First-principles data

BeCd₄S₂Te₃ (R3m) / GGA-PBEsol / cell volume per atom: 27.8 Å^3/atom